DFT results

* a-InGaZnO4, Ga atom (bonded to 5 O; to 4 O without the defect; 2.70 Å from the defect) at interstitial H (charge +1; as a hydroxyl; nearest metals Zn at 2.2 Å, Zn at 2.4 Å, In at 2.5 Å, Ga at 2.7 Å and Ga at 2.8 Å): LAK on r2SCAN geometries (remark: such values missed their lab check; a learned potential made the glass) quadrupole interaction constant C_Q of the ⁷¹Ga nucleus -9.8 MHz